[r²SCAN] Si3Ge (P-4m2) with a substitutional In concentration of 1.9×10²⁰/cm³ (1.56% of Ge lattice sites), ordered alloy, neutral dopants in a periodic supercell, undoped r2SCAN lattice parameters, -42m site symmetry (remark: not checked against measurements): mean nearest-neighbor distance of In = 2.520 Å, displacement of In from the lattice site = 0.00 Å, mean nearest-neighbor distance of the replaced atom in the undoped host = 2.396 Å